{"compound": "appearance of F⁺ from gaseous RhH2F under electron impact (co-products: RhH2 + 2 e⁻)", "method": "ωB97M-V//ωB97X-D3(BJ)", "remark": "not checked against measurements; a species has a lower, rearranged form", "thermochemical threshold energy at 0 K [eV]": 21.07}
{"compound": "gas-phase dissociative electron attachment e⁻ + nPrSH → C2H5 + CH2SH⁻", "system": "parent molecule: 1-propanethiol", "method": "r²SCAN-D4//ωB97X-D3(BJ)", "remark": "not checked against measurements", "thermochemical threshold energy at 0 K [eV]": 2.68}
{"compound": "the gas-phase dissociative electron attachment e⁻ + Cu(acac)(CO) → Cu(CO) + acac⁻", "system": "acac: acetylacetonato", "method": "r²SCAN-D4//ωB97X-D3(BJ)", "remark": "not checked against measurements", "thermochemical threshold energy at 0 K [eV]": 1.89}
{"compound": "gas-phase dissociative ionization e⁻ + Si(nPr)(OMe)2 → Si(nPr)(OMe)⁺ + OCH3 + 2 e⁻", "method": "ωB97M-V//ωB97X-D3(BJ)", "remark": "not checked against measurements", "thermochemical threshold energy at 0 K [eV]": 10.83}
{"compound": "gas-phase dissociative ionization e⁻ + TaCl2(OMe) → TaCl2 + OCH3⁺ (rearranged) + 2 e⁻", "method": "ωB97M-V//ωB97X-D3(BJ)", "remark": "not checked against measurements; spin-contaminated; a ground state's spin is unsure", "thermochemical threshold energy at 0 K [eV]": 12.32}
{"compound": "dissociative ionization of gaseous Y(NH2) by electron impact yielding Y⁺ + NH2 + 2 e⁻", "method": "CCSD(T)//ωB97X-D3(BJ)", "remark": "not checked against measurements; a ground state's spin is unsure", "thermochemical threshold energy at 0 K [eV]": 10.47}
{"compound": "gas-phase dipolar dissociation e⁻ + As(CF3) → As⁺ + CF3⁻ + e⁻", "method": "r²SCAN-D4//ωB97X-D3(BJ)", "remark": "not checked against measurements; an atom's spin-orbit lowering may be too small", "thermochemical threshold energy at 0 K [eV]": 10.75}
{"compound": "gas-phase dissociative ionization e⁻ + Si(NMe2)3(NEtMe) → Si(NMe2)3⁺ + NEtMe + 2 e⁻", "method": "ωB97M-V//ωB97X-D3(BJ)", "remark": "not checked against measurements", "thermochemical threshold energy at 0 K [eV]": 9.09}
{"compound": "gas-phase dissociative electron attachment e⁻ + Rh(Me-amd)(CO) → Rh(Me-amd)⁻ + CO", "system": "Me-amd: N,N'-dimethylacetamidinato", "method": "B2GP-PLYP-D3(BJ)//ωB97X-D3(BJ)", "remark": "not checked against measurements; a ground state's spin is unsure", "thermochemical threshold energy at 0 K [eV]": 2.37}
{"compound": "gas-phase dissociative ionization e⁻ + MoCpCl2 → MoCl2 + Cp⁺ + 2 e⁻", "method": "PBE0-D3(BJ)//ωB97X-D3(BJ)", "remark": "not checked against measurements", "thermochemical threshold energy at 0 K [eV]": 11.99}
{"compound": "dissociative electron attachment to gas-phase WSF yielding WF⁻ + S", "method": "CCSD(T)//ωB97X-D3(BJ)", "remark": "not checked against measurements", "thermochemical threshold energy at 0 K [eV]": 4.35}
{"compound": "dissociative electron attachment to gas-phase MoF3 yielding MoF2⁻ + F", "method": "r²SCAN-D4//ωB97X-D3(BJ)", "remark": "not checked against measurements; a ground state's spin is unsure", "thermochemical threshold energy at 0 K [eV]": 4.14}
{"compound": "gas-phase dissociative attachment (e + Ga(NCO)2 → NCO⁻ + Ga(NCO))", "method": "PBE0-D3(BJ)//ωB97X-D3(BJ)", "remark": "not checked against measurements", "thermochemical threshold energy at 0 K [eV]": -1.30}
{"compound": "electron-impact fragmentation of CF2ClI gas into the cation CFClI⁺ and the atomic anion F⁻", "method": "B2GP-PLYP-D3(BJ)//ωB97X-D3(BJ)", "remark": "not checked against measurements", "thermochemical threshold energy at 0 K [eV]": 9.19}
{"compound": "gas-phase ion-pair formation e⁻ + GeCl2(py) → GeCl(py)⁺ + Cl⁻ + e⁻", "system": "py: pyridine", "method": "PBE0-D3(BJ)//ωB97X-D3(BJ)", "remark": "not checked against measurements", "thermochemical threshold energy at 0 K [eV]": 6.35}
{"compound": "electron-attachment-induced CF3 loss from gas-phase Ga(CF3)2 giving Ga(CF3)⁻", "method": "ωB97M-V//ωB97X-D3(BJ)", "remark": "not checked against measurements", "thermochemical threshold energy at 0 K [eV]": 0.56}
{"compound": "gas-phase dissociative ionization e⁻ + MgH(NEtMe) → Mg(NEtMe)⁺ (rearranged) + H + 2 e⁻", "method": "PBE0-D3(BJ)//ωB97X-D3(BJ)", "remark": "not checked against measurements", "thermochemical threshold energy at 0 K [eV]": 9.50}
{"compound": "gas-phase ion-pair formation e⁻ + ZrF4(SMe2) → ZrF3(SMe2)⁺ + F⁻ + e⁻", "method": "B2GP-PLYP-D3(BJ)//ωB97X-D3(BJ)", "remark": "not checked against measurements", "thermochemical threshold energy at 0 K [eV]": 9.18}
{"compound": "gas-phase dissociative electron attachment e⁻ + HiPr-amd → iPr-amd + H⁻", "system": "parent molecule: N,N'-diisopropylacetamidine", "method": "ωB97M-V//ωB97X-D3(BJ)", "remark": "not checked against measurements", "thermochemical threshold energy at 0 K [eV]": 3.31}
{"compound": "dissociative electron attachment to gas-phase ZrCl4(PH3) yielding ZrCl3(PH3)⁻ + Cl", "method": "B2GP-PLYP-D3(BJ)//ωB97X-D3(BJ)", "remark": "not checked against measurements", "thermochemical threshold energy at 0 K [eV]": 3.46}
{"compound": "gas-phase dissociative ionization e⁻ + Ru(CO)3(py) → Ru(CO)3 + pyridine⁺ + 2 e⁻", "system": "py: pyridine", "method": "r²SCAN-D4//ωB97X-D3(BJ)", "remark": "not checked against measurements", "thermochemical threshold energy at 0 K [eV]": 10.53}
{"compound": "gas-phase dissociative electron attachment e⁻ + PH2(NMe2) → PH(NMe2) + H⁻", "method": "CCSD(T)//ωB97X-D3(BJ)", "remark": "not checked against measurements", "thermochemical threshold energy at 0 K [eV]": 2.42}
{"compound": "gas-phase dissociative ionization e⁻ + AlCl2(NHtBu) → AlCl(NHtBu)⁺ (rearranged) + Cl + 2 e⁻", "method": "r²SCAN-D4//ωB97X-D3(BJ)", "remark": "not checked against measurements", "thermochemical threshold energy at 0 K [eV]": 11.59}
{"compound": "gas-phase dissociative ionization e⁻ + Zr(NEt2)2 → Zr(NEt2)⁺ (rearranged) + NEt2 + 2 e⁻", "method": "r²SCAN-D4//ωB97X-D3(BJ)", "remark": "not checked against measurements; a ground state's spin is unsure", "thermochemical threshold energy at 0 K [eV]": 9.12}